Simulation summary

Crystal  Symmetry  Theory  Remark  Result
cubic perovskite BaO3Ru  -  revPBE  doubtful  density of states within about 0.2 eV of the Fermi energy 0.529 states/eV per atom; largest on-site spin moment 1.077 Bohr magnetons
CuSiO3  R32  DFT-PBEsol  doubtful  largest on-site spin moment 0.598 Bohr magnetons
Sn3Ge3N8  R3  DFT (r2SCAN)  -  volume per atom 13.1 Å3/atom
C5NbTa2W2  R-3m  DFT-PBE  -  volume per atom 11.0 Å3/atom